[GGA-PBEsol] Ni₃Si (space group Pm-3m, #221), Ni interstitial (Niᵢ) (remark: the same calculation in r2SCAN missed its lab check on diffusion in compounds): migration barrier = 0.23 eV, activation energy of diffusion, formation plus migration (stoichiometric crystal at 300 °C) = 3.81 eV
[PBEsol (partly with r2SCAN force constants) + T-matrix and Boltzmann transport] wurtzite AlN (space group P63mc), Au on Al's site, charge -2, no free-carrier scattering, 1e20 defects/cm³, averaged over directions (remark: the same calculation in r2SCAN missed its lab check on dopants that give free carriers; the defect's scattering is probably a little low; may not be converged in the phonon mesh; from a small supercell, whose images affect the defect strongly; rough, as an atom is too loosely held to be harmonic): lattice thermal conductivity at 300 K (with only the defect's force-constant change) = 133 W/(m K)
[r2SCAN+rVV10] one Bi atom on free-standing graphene with a trivacancy, at the first-order saddle point of the penetration path: distance from the sheet's mid-plane = 0.06 Å, Bader charge of Bi = 1.20 e, Hirshfeld moment of Bi = 0.28 μB, net spin moment = 1 μB, shortest Bi-C distance = 2.10 Å, deformation energy of the sheet = 3.00 eV
[scalar-relativistic CCSD(T)] neutral Ru atom interacting with a neutral In atom in vacuum, CM-frame energies, classical scattering off the repulsive wall of the lowest electronic state found (remark: not checked against measurements; less sure, as one determinant describes the pair poorly): momentum-transfer cross section (at 100 eV) = 5.22 Å², momentum-transfer cross section (at 300 eV) = 3.32 Å²